Q: What does r²SCAN give for CaCoRuSi2 (No. 119)?
A: The mean E_vac for a set of vacancies is 2.35 eV.

Task: estimate the r²SCAN result for Sr14Mg27Sb28 (P3).
Answer: mean E_vac for a set of vacancies 1.74 eV

Task: estimate the r²SCAN result for YSc2Cu6Al3 (C2/m).
Answer: mean E_vac for a set of vacancies 1.48 eV

Q: What does r²SCAN give for Zr5ZnGe3 (No. 193)?
A: The mean E_vac for a set of vacancies is 1.85 eV.

Task: estimate the r²SCAN result for V12Co8ZnSi3 (No. 166).
Answer: mean E_vac for a set of vacancies 2.27 eV

Task: estimate the r²SCAN result for Co4AlGe3 (No. 146).
Answer: mean E_vac for a set of vacancies 0.59 eV

Task: estimate the r²SCAN result for ScNbFeAl3 (No. 166).
Answer: mean E_vac for a set of vacancies 1.87 eV

Q: What does r²SCAN give for YPtAl2 (Cmcm)?
A: The mean E_vac for a set of vacancies is 2.16 eV.

Task: estimate the r²SCAN result for Zr2MnFeSi2 (No. 26).
Answer: mean E_vac for a set of vacancies 2.56 eV

Q: What does r²SCAN give for ThCoSi3 (No. 107)?
A: The mean E_vac for a set of vacancies is 1.65 eV.

Q: What does r²SCAN give for MoReIr2 (No. 63)?
A: The mean E_vac for a set of vacancies is 3.37 eV.

Q: What does r²SCAN give for Zr8GeSi7 (P21/m)?
A: The mean E_vac for a set of vacancies is 2.28 eV.

Task: estimate the r²SCAN result for V3Tc2 (No. 139).
Answer: mean E_vac for a set of vacancies 3.41 eV

Task: estimate the r²SCAN result for CaCo2Si2 (No. 129).
Answer: mean E_vac for a set of vacancies 1.25 eV

Q: What does r2SCAN+rVV10 give for YScSb (No. 129)?
A: The mean E_vac for a set of vacancies is 1.92 eV.

Task: estimate the r²SCAN result for TiV2Tc2Co (No. 164).
Answer: mean E_vac for a set of vacancies 2.91 eV

Task: estimate the r²SCAN result for Sc2CoAl3 (No. 194).
Answer: mean E_vac for a set of vacancies 2.12 eV

Task: estimate the r²SCAN result for Sc2WAl3 (Cmcm).
Answer: mean E_vac for a set of vacancies 2.46 eV

Task: estimate the r2SCAN+rVV10 result for YZrGe2 (No. 57).
Answer: mean E_vac for a set of vacancies 2.08 eV

Q: What does r²SCAN give for Mo3Ge5 (No. 118)?
A: The mean E_vac for a set of vacancies is 1.75 eV.

Task: estimate the r²SCAN result for Zr3CoSi3 (No. 63).
Answer: mean E_vac for a set of vacancies 2.74 eV

Q: What does r²SCAN give for TiNbMn2Si2 (No. 31)?
A: The mean E_vac for a set of vacancies is 2.40 eV.

Task: estimate the DFT-LDA result for Nb2OsAl3 (No. 194).
Answer: mean E_vac for a set of vacancies 2.45 eV

Task: estimate the r²SCAN result for ScTiSi (No. 129).
Answer: mean E_vac for a set of vacancies 2.49 eV